Task: estimate the AM05 result for Cd6S3SeTe2 (space group P3m1, trigonal) (biaxially strained by +4.5% in the (0001) plane, cell otherwise fixed) (remark: doubtful: the gap is so narrow that the bands may be crossed or inverted).
Answer: theoretical bandgap energy 0.13 eV

Task: estimate the r²SCAN result for Zr2LaKO6 (space group Pmm2, orthorhombic) (remark: doubtful).
Answer: E_form -3.49 eV/atom

Task: estimate the HSE06 result for thortveitite-type Y2Si2O7 (-0.5% strain applied along the [001] axis).
Answer: theoretical bandgap energy 6.51 eV

Task: estimate the GFN1-xTB (tight binding) result for Si3C2Ge (space group P3m1, trigonal) (at 0.5 GPa).
Answer: cell volume per atom 15.1 Å³ per atom

Q: What does HSE06@PBE give for a 2D sheet of ZnSnS2?
A: The theoretical bandgap energy is 2.43 eV.

Task: estimate the PBEsol result for PdSnSb2 (space group R3m) (+0.75% shear strain between [11-20] and [1-100]).
Answer: mean nearest-neighbour distance 2.650 Å, smallest first-neighbour distance of palladium 2.586 Å and longest Pd bond length in the first coordination shell 2.614 Å

Q: What does PBE give for Ru2TaTi (space group Fm-3m, cubic) (remark: without LO-TO splitting)?
A: The highest phonon wavenumber at q = 0 (without LO–TO splitting) is 212 cm⁻¹.

Task: estimate the SevenNet-0 (machine-learned potential) result for Zn2SSe (space group P3m1) (+2% biaxial strain in the (0001) plane).
Answer: strain energy per atom 6.275 meV per atom and average in-plane normal stress (+ tensile, − compressive) 2.239 GPa